DFT results

AlBN2, sheet by TPSS (remark: doubtful: the cell and its end members may not have kept one structure) => E_mix (reference: BN and AlN sheets of the same type) 289.5 meV atom⁻¹
B₃N₂P [No. 156], neutral P vacancy, 24-atom cell by r2SCAN meta-GGA => average outward breathing displacement of the defect's nearest neighbours -0.064 angstrom, maximum host-atom displacement 0.207 angstrom
cesium hexachlorostannate [No. 225], (111) face, 11.5 Å film by DFT (PBEsol) => E_vac − E_VBM 6.82 eV
double perovskite Ba₂ZnMoO₆, (110) face, 5.8 Å film by WC => CBM depth below vacuum 3.01 eV
CrB-type ZrNi, (001) face, 8.1 Å film by DFT (PBE) => DOS near EF (about ±0.2 eV) 0.966 states/eV per atom
Ti₂SiGeO₈ [No. 71] by SevenNet-l3i5 (machine-learned potential) => modulus of rigidity (Hill average) 119.2 GPa, E_VRH 303.2 GPa, max. Γ phonon freq. (computed cell) 782.1 cm-1, mixing enthalpy with respect to Cmmm TiGeO₄ and Cmmm TiSiO₄ 0.426 meV atom⁻¹, Poisson's ratio (Hill) 0.271, longitudinal acoustic velocity (polycrystalline average) 9.098 km s⁻¹
Hf₂ZrSnO₈ [No. 121] by mBJ => CBM effective mass 1.37 m_e
CuPt-ordered Ga₂AsSb [No. 160], neutral As interstitial, 28-atom cell by DFT (PBEsol) => maximum host-atom displacement 0.859 angstrom